Task: estimate the r²SCAN molecular dynamics result for one impact of a neutral 25 eV Ar atom on Si(100)-(2×1):H (one H per dimer atom) after exchange of 3.4 H per nm² for F (impinging normally, impact parameters 1.44 Å (F, 1.5 Å above the top) and 1.75 Å (Si, at the top), slab 0 K, depth below the host's uppermost atom, negative if above) (remark: one trajectory, not a mean).
Answer: projectile kinetic energy at 39 fs 15.30 eV, projectile kinetic energy at 46.4 fs 11.68 eV, projectile kinetic energy at 79.4 fs 5.61 eV, projectile kinetic energy at 143.9 fs 3.06 eV, projectile kinetic energy at 190.4 fs 4.03 eV and projectile kinetic energy at 244.4 fs 4.42 eV

Q: What does r²SCAN molecular dynamics give for one impact of a neutral 25 eV Ar atom on bare monoclinic HfO2(-111) (incident at 75° from the normal, on a line that passes 1.67 Å from Hf 0.9 Å below the top and 1.94 Å from O 0.4 Å below the top, slab at 0 K, depths below the host's highest atom, negative above it) (remark: the total energy wasn't well conserved; one trajectory, not a mean)?
A: The projectile kinetic energy at 36.6 fs is 25.01 eV, the projectile kinetic energy at 42.6 fs is 25.06 eV, the projectile kinetic energy at 78.1 fs is 23.48 eV, the projectile kinetic energy at 85.5 fs is 21.28 eV, the projectile kinetic energy at 103.1 fs is 22.72 eV and the projectile kinetic energy at 133.8 fs is 23.43 eV.